Simulation summary

crystal	case	functional	remark	surface stress along the cell's 7.25 Å edge (positive if tensile) [N/m]	surface stress perpendicular to the cell's 7.25 Å edge (positive if tensile) [N/m]	magnitude of the shear surface stress along the cell's 7.25 Å edge [N/m]
free-standing (211) slab of antipolar orthorhombic (Pbca) HfO2 with 3 cation layers	hkl relative to a 10.0 Å × 5.2 Å × 5.0 Å cell, unpassivated	r²SCAN+rVV10	not checked against measurements	3.91	4.08	0.15